BiSbTe3 (#10), Ga_Sb, alloy with an ordered atomic arrangement by DD-RSH-CAM -> nearest-neighbour distance dNN of Ga (neighbour: Te), charge 0 2.69 Å, displacement of Ga from the lattice site in charge state 0 0.64 Å, nearest-neighbour distance dNN of Ga (neighbour: Te), charge -2 3.03 Å, displacement of Ga from the lattice site in charge state -2 0.02 Å